First-principles data

Compound, Symmetry, Case, Functional, Remark, Electron affinity [eV]
monoclinic MgSbSe₂I(010) slab, "C2/m, No. 12", 8.1 Å film, DFT (PBEsol), -, 4.08
hexagonal BaHfAs₂(11-20) slab, "P6₃/mmc, No. 194", 4.0 Å film, r2SCAN meta-GGA, -, 2.78
rhombohedral CaRhSb₂(11-20) slab, "R3m, No. 160", 8.5 Å film, r2SCAN meta-GGA, -, 3.83
CaO₄Cl₂, -, "neutral oxygen vacancy defect in a sheet, 28-atom cell", HISS, doubtful, 0.74
monoclinic WO₂F₂, "Cc, No. 9", "2D sheet, 2 layers", HLE17, -, 8.85
Ca2Ge3O8, C2/m, "(110) surface, 10.3 Å film", HISS, -, 2.61
KAuCdS2, P2/c, "(010) surface, 16.0 Å film", HSE06 hybrid DFT, -, 2.45
orthorhombic ordered AgTe₀.₅S₀.₅(100) slab, "Cmc2₁, No. 36", 8.9 Å film, DFT-LDA, -, 4.22
monoclinic AgAsO₃(110) slab, "C2/m, No. 12", 4.1 Å film, HISS, -, 3.80
hexagonal Ca₂AgAuAs₂(11-20) slab, "P-6m2, No. 187", 6.6 Å film, HSE12s, doubtful: this k-mesh is coarse for a metal, 4.05
tetragonal ordered AgCl₀.₅Br₀.₅(110) slab, "I-42d, No. 122", 8.5 Å film, HSE06 hybrid DFT, -, 4.56
Ti3Pt2NiGe3, P3m1, "(11-20) surface, 4.1 Å film", N12-SX, -, 3.51